DFT results

compound; space group; case; functional; remark; result
Pd1 Se1 Te3 W1; No. 156; -; AM05; -; density of states within about 0.2 eV of the Fermi level 0.431 states/eV per atom
As1 Ba2 Cd2 F2 Sb1; No. 99; -; PET-MAD-S 1.6 (machine-learned potential); without LO-TO splitting; highest zone-center phonon 234 cm⁻¹
Ag2 Mg3 P2 S1; No. 123; -; GGA-PBEsol; -; lowest optical phonon at the zone centre (negative if imaginary) 43.62 cm⁻¹
Mo4Co3Ir; Pmm2; at 6 GPa; GGA-PBEsol; -; density of states within about 0.2 eV of the Fermi level 0.896 states/eV per atom